DFT results

At the r2SCAN level, Si substituting for Al at the Σ9 (221)[1-10] symmetric tilt grain boundary in CsCl-type NiAl (4.06 solute atoms per nm²) (remark: a lower structure may exist) shows a shortest Si–Ni interatomic distance of 2.24 Å, a shortest Si–Al interatomic distance of 2.59 Å, a Bader charge of the Si solute of -0.14 e and a solute-induced expansion normal to the boundary (relative to the clean boundary) of -0.05 Å. At the r2SCAN level, Si substituting for Ni at the (111) twin boundary in MnP-type NiSi (2.63 solute atoms per nm²) shows a shortest Si–Ni interatomic distance of 2.26 Å, a d_min(Si-Si) of 2.48 Å, a Bader charge of the Si solute of 0.30 e and a solute-induced expansion normal to the boundary (relative to the clean boundary) of 0.14 Å.